Computed values

Within DFT (PBEsol), L21 FeCo2In (-1.5% isotropic strain within the (001) plane) is found to have a magnetic moment of 1.27 μB/atom.